Within MACE-MPA-0+D3(BJ) (machine-learned potential), monoclinic CaOCl (space group C2/m) is found to have an atomic volume of 19.4 A^3/atom. Within r2SCAN+rVV10, a freestanding sheet of monoclinic MoTlOI$_4$ (space group C2) (2 ML) (remark: not the ground state) is found to have a calculated band-gap energy of 0.55 eV. Within HSEsol, tetragonal BaAg$_2$Sn$_2$ (space group I4/mmm) is found to have an average DOS within approximately ±0.4 eV of the Fermi level of 0.323 states/eV per atom. Within DFT (r2SCAN), the $\mathrm{Re_{Au}}$ defect (next to 10 Au and 2 Sn) in rhombohedral Au$_5$Sn (space group R32) (1/20 substitution) (remark: doubtful) is found to have a ΔE$_{sub}$ of 2.61 eV.